CsNaCuP (P21/m), Se dopant on a P site (SeP), 1 of 8 replaced
functional: r²SCAN+rVV10
remark: doubtful
energy of substitution: -0.45 eV

rhombohedral Bi2Se3, Sb dopant on a Se site (SbSe) (3-fold site), 1 of 21 replaced
functional: rVV10
energy of substitution: 1.23 eV

Y2RhPd (P4/mmm), Ni dopant on a Pd site (NiPd), 1 of 8 replaced
functional: MACE-MPA-0 (machine-learned potential)
energy of substitution: 1.08 eV

ReSTe (F-43m), Rh substituting for Re, 1 in 16
functional: DFT (PBEsol)
energy of substitution: 0.82 eV

tetragonal Zn2TiO4, As dopant on a Zn site (AsZn) (6-fold site), 1 of 8 replaced
functional: r²SCAN+D3(BJ)-ATM
energy of substitution: 3.33 eV

TiV8Mo3 (P3m1), Mn dopant on a vanadium site (Mn_V) (site 1 of 4), 1 of 24 replaced
functional: MACE-MPA-0 (machine-learned potential)
energy of substitution: -0.80 eV

TiNbMo2 (P4/mmm), Ag dopant on a Mo site (AgMo), 1 of 16 replaced
functional: r²SCAN+rVV10
remark: doubtful
energy of substitution: 0.32 eV

CdGa2SnO6 (C2/c), Bi dopant on a Sn site (BiSn), 1 of 4 replaced
functional: DFT (r2SCAN)
energy of substitution: 2.77 eV